DFT results

DFT-PBEsol run on tetragonal ZrIn2 (space group I41/amd) finished: density of states within about 0.4 eV of the Fermi energy = 0.395 states/eV per atom
DFT-PBEsol run on Ta5Pt (space group Cmmm), (100) surface, 10.0 Å film finished: E_vac − E_F = 4.02 eV